r²SCAN+rVV10 run on IrRbCs2Br6 (Fm-3m) finished: per-atom electron population of the occupied Cs(5p) states = 6.0, mean energy of the filled cesium 5p states measured from the valence band edge = -7.63 eV, per-atom electron population of the occupied Rb(4p) states = 6.0, mean energy of the filled rubidium 4p states measured from the valence band edge = -10.40 eV, per-atom electron population of the occupied Ir(5d) states = 7.6, mean energy of the filled iridium 5d states measured from the valence band edge = -1.99 eV